Q: What does RPBE give for a single Pd adatom on Ir(100) (remark: the same calculation in r2SCAN+rVV10 missed its lab check on barriers)?
A: The lowest-barrier direction's hop activation energy is 0.737 eV and the adatom–substrate atom exchange barrier is 1.321 eV.

Task: estimate the RPBE result for an isolated Mn adatom on Cu(100) under 1.5% biaxial tensile strain (remark: not checked against measurements).
Answer: lowest-barrier direction's hop activation energy 0.440 eV and adatom–substrate atom exchange barrier 0.585 eV